When cubic tricopper silicide (No. 221) is calculated with r²SCAN, the cell volume per atom is 11.6 Å3/atom.